the ($\bar{1}$21) N$_9$ScTi$_9$ surface (P$\bar{1}$, no. 2) was studied in r2SCAN, where its work function equals 2.69 eV.

Cd4BeS5 (I-4) was studied in HSE06, where its calculated least direct gap equals 2.64 eV.

Within r2SCAN, AuCa$_3$ (Pm$\bar{3}$m, no. 221) is found to have a largest atomic moment of 0.12 μB, a magnetisation of 0.00 T, a size of the spin polarisation at Fermi level of 0.00 % and a lead of parallel spins over the best other order of -17 meV per magnetic atom.

TaNbC2 (C2/m) was studied in r2SCAN, where its net magnetic moment equals 0.00 μB per atom.